- clean rutile TiO2(110) surface, reaction Ti(CH3COO)* + CH3COOH(g) → Ti(CH3COO)2* + H* (on O) at a top Ti atom (originally bonded to 5 O), surface unit cell of 1.15 nm²: rev-vdW-DF2//r2SCAN+rVV10 (remark: not checked against measurements; a state may be metastable; sensitive to the slab's thickness) energy of reaction for ligand uptake -0.66 eV
- α-AlF3(01-12) at its fivefold-coordinated site, reaction Al* + CH3CN(g) → Al(CH3CN)* at a top Al atom (originally bonded to 5 F), surface unit cell of 1.92 nm²: ωB97M-V//r2SCAN+rVV10 (remark: not checked against measurements) energy of reaction for ligand uptake -1.92 eV